Simulation summary

DFT-PBEsol gives ZrGe$_2$O$_6$ (P-31m, trigonal) (remark: without LO-TO splitting) a highest phonon wavenumber at q = 0 (without LO–TO splitting) of 744 cm-1.

DFT-HSE06 predicts that Ir$_3$Cu (R-3m, rhombohedral) (remark: doubtful: it includes the strain energy of another functional's geometry) has an enthalpy of formation of 0.1 eV per atom.

DFT-PBEsol predicts that tetragonal SrTiO$_3$ (I4/mcm, tetragonal) (under uniaxial strain of +1% in the [100] direction) has a lowest optical phonon frequency at Γ (imaginary shown as negative) of -105.4 cm-1, an ε$_∞$ (isotropic average) of 6.332 and a static refractive index n(0) averaged over directions of 2.516. When unstrained SrTiO3 (Pm-3m) is measured, the electronic permittivity is 6.1 (from refractive index squared) and the refractive index is 2.49 (average index).

DFT-r2SCAN predicts that Mn2Fe4Al3Sn3 (Imm2) has a density of states within about 0.4 eV of the Fermi energy of 0.496 states/eV per atom, a spin polarisation in the vicinity of the Fermi level of -35.66 %, a highest Γ-point phonon frequency of the simulation cell of 357.6 cm-1, a maximum local spin moment of 2.976 μ_B and a mixing enthalpy with respect to Cmmm MnFe$_2$Sn$_3$ and Cmmm MnFe$_2$Al$_3$ of -2.955 meV per atom.